Calculated properties

Crystal; System; Method; Remark; Infrared intensity (per cell, field normal to the surface) [km/mol]
Si0.5Ge0.5(100) dimer row with OH on Si and H on Ge in every dimer, alternating side to side; band of the Ge-H stretch of GeH bonded to three Si (one mode per cell) at the reacting site after the step O-H* + MoO2Cl2 → O-MoO2Cl* + HCl, 1.2 nm² per periodic cell; rev-vdW-DF2; "not checked against measurements; one random arrangement of the alloy; the product may have lower forms"; 10